Calculated properties

## ZnAs in Pbca, +1.2% uniaxial strain along [010]
r²SCAN results
remark: doubtful: the k-points may have missed a band edge, or a crossing of bands
computed smallest valence-to-conduction band gap at the same k-point: 0.916 eV

## ScBN2 in No. 164
GGA-PBEsol results
mass density: 4.237 g/cm³
average nearest-neighbor distance: 1.927 Å
lattice parameter along the a axis: 2.826 Å
c-axis lattice parameter: 14.24 Å
mean bond length between the B site and its 6 nearest neighbours: 1.909 Å

## SnCuLi in No. 194
DFT-LDA results
remark: doubtful
density of states within about 0.2 eV of the Fermi energy: 0.251 states/eV per atom

## ZrPbS in P4/nmm, -4.5% biaxial strain in the (001) plane
PET-OMAD-S (machine-learned potential) results
energy relative to the unstrained structure: 70.50 meV atom⁻¹
average of the two in-plane principal stresses (tension taken as positive): -13.13 GPa

## Ga2NP in No. 156
revTPSS results
density of states within about 0.2 eV of the Fermi energy: 0.082 states/eV per atom

## CoCrMn2 in No. 25
PET-OMat-S (machine-learned potential) results
heat of formation: 0.0 eV/atom

## AlSc2YN4 in No. 8, -1.5% biaxial strain in the (100) plane
DFT-LDA results
remark: doubtful: the gap is so narrow that the bands may be inverted
me*: 0.24 m0

## ordered Sn0.2Si0.8C in No. 160, +6.75% shear strain between [1-100] and [0001]
GGA-PBE results
computed smallest valence-to-conduction band gap at the same k-point: 2.499 eV

## ordered PbS0.125Se0.875 in No. 38
GGA-PBE results
orientationally averaged effective hole mass (harmonic average): 0.116 m0

## Sr3Zr3Co2Ni2 in Cm, +1% biaxial strain in the (100) plane, other dimensions held
GGA-PBEsol results
average nearest-neighbor distance: 2.584 Å
shortest Sr nearest-neighbour distance: 2.937 Å
longest Sr bond length in the first coordination shell: 3.263 Å

## TiSi5C5Sn in No. 6
GGA-PBE results
density of states within about 0.4 eV of the Fermi energy: 0.242 states/eV per atom

## ordered In1.5Al0.5BSb3 in No. 21
SevenNet-0 (machine-learned potential) results
remark: doubtful: it relaxed to a cell whose proportions differ from the given one's by over 8%
heat of formation: 0.2 eV/atom

## Ga6PN5 in No. 157
GGA-PBEsol results
heat of formation: -0.5 eV/atom

## ordered GeS0.5Te0.5 in No. 6, +1.6% biaxial strain in the (001) plane, other dimensions held
PET-OMat-S (machine-learned potential) results
energy relative to the unstrained structure: 3.016 meV atom⁻¹
average of the two in-plane principal stresses (tension taken as positive): 1.075 GPa

## Ca2Ge in P63/mmc, at 8 GPa
GGA-PBEsol results
lattice parameter along the a axis: 4.880 Å
c-axis lattice parameter: 6.447 Å
mass density: 3.815 g/cm³
average nearest-neighbor distance: 2.953 Å
shortest Ca nearest-neighbour distance: 2.818 Å
longest Ca bond length in the first coordination shell: 3.246 Å

## Cs2FCl in R-3m, +2.4% biaxial strain in the (0001) plane
r²SCAN results
remark: doubtful
perpendicular strain ε⊥ along the (0001) normal: -2.673 %

## SbVP2I2 in No. 187
DFT-LDA results
density of states within about 0.2 eV of the Fermi energy: 0.579 states/eV per atom

## MgSO4 (magnesium sulfate) in No. 63
rev-vdW-DF2 results
orientationally averaged effective hole mass (harmonic average): 2.047 m0

## RuCo in No. 221, on the lattice of CoFe
TPSS results
magnetic moment per atom: 0.7 μ_B/atom

## ordered Hf0.5Ti0.5O2 in No. 31, at 20 GPa
optB88-vdW results
computed energy gap: 2.4 eV
experiment: Hf0.5Ti0.5O2 (orthorhombic, Pbcn): optical gap = 3.42 eV (film, annealed, indirect allowed transition, XPS Hf:Ti 0.38:0.62, optical absorption)

## ordered Si0.5Ge0.5 in No. 156, +1.5% biaxial strain in the (0001) plane, other dimensions held
r2SCAN0 results
computed energy gap: 1.9 eV
experiment: Si0.5Ge0.5 (alloy, amorphous): optical gap = 1.45 eV (film, hydrogenated a-Si,Ge:H, about 50 at.% Ge, glow discharge, Tauc plot)

## FeMnIn2O6 in No. 187
GGA-PBE results
cell volume per atom: 12 A^3/atom

## Al3YLa2O9 in No. 65, +0.8% biaxial strain in the (001) plane
GGA-PBEsol results
longest Al bond length in the first coordination shell: 1.902 Å
perpendicular strain ε⊥ along the (001) normal: -0.545 %

## Sn3AgAu in No. 5
GGA-PBEsol results
lattice parameter along the a axis: 6.363 Å
unit-cell parameter b: 11.76 Å
c-axis lattice parameter: 6.348 Å
mass density: 9.277 g/cm³
average nearest-neighbor distance: 2.766 Å
cell angle beta (conventional cell): 94.86 °